| crystal | system | method | remark | thermochemical threshold energy at 0 K [eV] |
|---|---|---|---|---|
| gas-phase dissociative ionization e⁻ + AlH2(NMe3) → AlH2 + NMe3⁺ + 2 e⁻ | - | B2GP-PLYP-D3(BJ)//ωB97X-D3(BJ) | not checked against measurements | 8.89 |
| the gas-phase dissociative ionization e⁻ + InBrI → InI⁺ + Br + 2 e⁻ | - | r²SCAN-D4//ωB97X-D3(BJ) | not checked against measurements | 10.48 |
| gas-phase ion-pair formation e⁻ + SiMe2I → SiMe2⁺ + I⁻ + e⁻ | - | r²SCAN-D4//ωB97X-D3(BJ) | not checked against measurements | 7.15 |
| the gas-phase dissociative ionization e⁻ + SnMe3(NC4H8) → SnMe2(NC4H8) + CH3⁺ + 2 e⁻ | ligand: pyrrolidino | ωB97M-V//ωB97X-D3(BJ) | not checked against measurements | 12.59 |
| the gas-phase ion-pair formation e⁻ + AsH(vinyl) → As(vinyl)⁺ + H⁻ + e⁻ | - | PBE0-D3(BJ)//ωB97X-D3(BJ) | not checked against measurements | 10.57 |
| gas-phase dissociative electron attachment e⁻ + AlMe2(OH) → AlMe(OH)⁻ + CH3 | - | PBE0-D3(BJ)//ωB97X-D3(BJ) | not checked against measurements | 2.42 |
| O⁻ + FeF⁺ ion-pair channel of gas-phase FeOF under electron impact | - | B2GP-PLYP-D3(BJ)//ωB97X-D3(BJ) | not checked against measurements; a ground state's spin is unsure | 11.26 |
| PbCl⁻ formation by electron attachment to gas-phase PbCl<sub>2</sub> with loss of a neutral chlorine atom | - | ωB97M-V//ωB97X-D3(BJ) | not checked against measurements | 2.17 |
| gas-phase ion-pair formation e⁻ + SnH2(py) → SnH(py)⁺ + H⁻ + e⁻ | py: pyridine | B2GP-PLYP-D3(BJ)//ωB97X-D3(BJ) | not checked against measurements | 7.71 |
| gas-phase dissociative electron attachment e⁻ + SiMeCl3 → SiMeCl2 + Cl⁻ | - | ωB97M-V//ωB97X-D3(BJ) | not checked against measurements | 1.29 |
| gas-phase ion-pair formation e⁻ + TiCl3(acac) → TiCl3⁻ + acac⁺ (rearranged) + e⁻ | acac: acetylacetonato | B2GP-PLYP-D3(BJ)//ωB97X-D3(BJ) | not checked against measurements | 10.43 |
| gas-phase dissociative ionization e⁻ + HCOOMe → OCH3⁺ (rearranged) + HCO + 2 e⁻ | parent molecule: methyl formate | B2GP-PLYP-D3(BJ)//ωB97X-D3(BJ) | this method's mean absolute error is over its lab check's limit | 11.36 |
| the gas-phase ion-pair formation e⁻ + IrCp(CO)(CNMe) → Ir(CO)(CNMe)⁺ + Cp⁻ + e⁻ | CNMe: methyl isocyanide | r²SCAN-D4//ωB97X-D3(BJ) | not checked against measurements; a ground state's spin is unsure | 9.62 |
| gas-phase dissociative electron attachment e⁻ + Ir(EtCp)(cod) → Ir(EtCp)⁻ + cod | cod: 1,5-cyclooctadiene | ωB97M-V//ωB97X-D3(BJ) | not checked against measurements | 4.13 |
| EI fragmentation of gaseous Ca(O<sub>2</sub>CH) to Ca⁺ (Ca(O<sub>2</sub>CH) + e⁻ → Ca⁺ + O<sub>2</sub>CH + 2e⁻) | - | PBE0-D3(BJ)//ωB97X-D3(BJ) | not checked against measurements | 10.68 |
| gas-phase dissociative ionization e⁻ + Ru(PhEt)(cod) → Ru(cod)⁺ + PhEt + 2 e⁻ | PhEt: ethylbenzene, cod: 1,5-cyclooctadiene | B2GP-PLYP-D3(BJ)//ωB97X-D3(BJ) | not checked against measurements | 9.31 |